Calculated properties

- CaCu3Si2 (C2/m): r2SCAN volume per atom 15.7 Å^3/atom
- Fe2B3 (Cmcm): r2SCAN volume per atom 7.8 Å^3/atom